First-principles data

compound & system & method & remark & result \\
\hline
amorphous InGaZnO$_4$ quenched at 270 K/ps & O atom (neighbours Zn at 2.09 Å (which has 4 O), In at 2.11 Å (5 O), In at 2.19 Å (6 O), In at 2.22 Å (5 O); 2.65 Å from the defect) at an O vacancy (charge 0; the missing O was bonded to 2 In and 1 Ga; nearest metals Ga at 1.7 Å, In at 2.0 Å, In at 2.5 Å, Zn at 2.9 Å and In at 3.0 Å) & LAK ΔSCF on r2SCAN geometries & not checked against measurements; a learned potential made the glass & O 1s BE shift vs. mean O BE of the defect-free film 0.13 eV \\
Si(100)-(2×1), with one H on each dimer atom, then modified (added HCl: 2.5 per nm²) & recoil ejection of Cl from the surface, kick along the outward normal to the Cl atom, which has 1 Cl-Si bond to the surface and is outermost, 1.18 nm² cell at 0 K, one trajectory after a recoil of 4.792 eV & r2SCAN molecular dynamics & - & Δr$_{max}$ of the slab atoms as the ejected Cl$_2$(SiH) comes clear 0.25 Å \\
methylated amorphous SiO2 (a model of SiOCH), with 2.8 Si-CH3 and 1.4 OH per nm² & reaction O-H* + Ru(EtCp)2 → O-Ru(EtCp)* + EtCpH (Ru(EtCp)2 = bis(ethylcyclopentadienyl)ruthenium), 1.45 nm² cell, gas at 10 Pa & transition-state theory on rev-vdW-DF2//r2SCAN+rVV10 & not checked against measurements; one patch of a glass that a learned potential made; the slab may have a lower form & E$_A$ (Arrhenius) for volatile product desorption at 250 °C 1.50 eV; decadic logarithm of the rate constant for release of the gaseous product from the surface in s⁻¹ at 250 °C 4.7 \\
zinc-blende Si$_{0.5}$Ge$_{0.5}$ & vacancy–vacancy complex (VSi–VSi), alloy with ordered site occupancy, spin-only moment 1 μ_B at charge state +1, 0 μ_B at charge state 0 & HSE06 & the same atoms are lower as another defect; it has rearranged away from the named sites; the spin is unsure; may be a broken-symmetry spin state; from an extrapolated curve; such barriers missed their lab check, and real ones can be far lower & electron capture barrier E$_b$ (classical, CCD, initial charge state q = +1) 1.87 eV \\
C–H bond cleavage in adsorbed 1,3-cyclohexadiene to give cyclo[CH$_2$CHCHCHCHCH]* and H* on Mo(111) & chd: 1,3-cyclohexadiene & harmonic transition-state theory on r2SCAN+rVV10//rev-vdW-DF2 & the same calculation in rev-vdW-DF2 missed its lab check on barriers & log10(k$_f$/s⁻¹) at 200 °C 11.0; log10(k$_f$/s⁻¹) at 300 °C 11.4; log10(k$_f$/s⁻¹) at 400 °C 11.6; log10(k$_{rev}$/s⁻¹) at 300 °C, per site at unit coverages 8.0; common logarithm of the reaction probability per molecule striking the surface from the gas at 300 °C 0.0 \\
ferroelectric Pca21-phase ZrO$_2$ with uncompensated V_O (4.69% of O sites) & σ = 0, Zr$_{32}$O$_{61}$ simulation cell, monodomain, direction 1 = longest axis, direction 3 = +P defined from the fluorite structure & r2SCAN+rVV10 & not checked against measurements & piezoelectric tensor component e$_{33}$ -2.24 C/m²; piezoelectric tensor component e$_{31}$ -1.41 C/m²; piezoelectric tensor component e$_{32}$ -1.81 C/m²; piezoelectric tensor component e$_{15}$ -0.22 C/m²; piezoelectric tensor component e$_{24}$ 0.69 C/m² \\
reaction Cu(CH3C(O)CHC(CH2)O)(acac)* → Cu(acac)* + CH3C(O)CHC(CH2)O* on Al-terminated θ-CuAl2(001) & acac: acetylacetonate & optB88-vdW//rev-vdW-DF2 & the same calculation in rev-vdW-DF2 missed its lab check; the surface itself rearranges; a bond is so stretched that an adsorbate may be little more than its pieces & E$_{TS}$ − E$_{IS}$, with the adsorbed reactant as initial state 0.47 eV \\
amorphous Al$_2$O$_3$ with 7.2×10¹⁴ OH/cm² & reaction O-H* + MoO2Cl2 → O-MoO2Cl* + HCl at a full inhibitor layer of hexamethyldisilazane (bound by SiMe3(NHSiMe3) + H* → SiC3H9* + SiC3H11N; 2.7 per nm²), less one molecule per cell,, cell footprint 1.11 nm², gas pressure set to 10 Pa & transition-state theory on optB88-vdW//r2SCAN+rVV10 & not checked against measurements; one patch of a glass that a learned potential made; the slab has a lower form; with estimated vibrations & Arrhenius parameter E$_a$ for the rate constant from the adsorbed state at 400 °C 1.13 eV; lg(k/s⁻¹) for the reaction starting from the adsorbed state, 400 °C 4.7; log k$_b$ (base 10, backward reaction, s⁻¹) at 400 °C 8.0; E$_A$ (Arrhenius) for volatile product desorption at 400 °C 0.41 eV; decadic logarithm of the rate constant for release of the gaseous product from the surface in s⁻¹ at 400 °C 12.5; decadic logarithm of the reaction probability per incident molecule at 400 °C -4.1 \\